Calculated properties

| formula | space group | functional | density of states within about 0.4 eV of the Fermi level [states/eV per atom] | highest zone-centre vibration of the computed cell [cm⁻¹] |
|---|---|---|---|---|
| tetragonal ordered Hf1.5Ti0.5Rh | P4mm | DFT-r2SCAN | 0.716 | 266.1 |